Simulation summary

Formula & Symmetry & Method & Result \\
\hline
tetragonal Mg$_{2}$NaPd$_{2}$Rh & P4/mmm, #123 & PBEsol & atomic volume 16.0 Å³ per atom \\
hexagonal PdSbSr & P-6m2, #187 & PBEsol & electrical resistivity of a square nanowire 8 nm wide at room temperature 27.3 μΩ·cm \\
LaPtSi & I41md & r²SCAN+rVV10 & theoretical density 9.11 g/cm³; energy relative to competing phases -57 meV per atom; atomisation energy per atom 6.29 eV/atom; electronic density of states at the Fermi level N(E$_{F}$) 0.62 per eV per atom \\
tetragonal H$_{2}$S$_{3}$Y$_{3}$ & I4/mmm, #139 & r²SCAN+rVV10 & atomic volume 17.7 Å³ per atom \\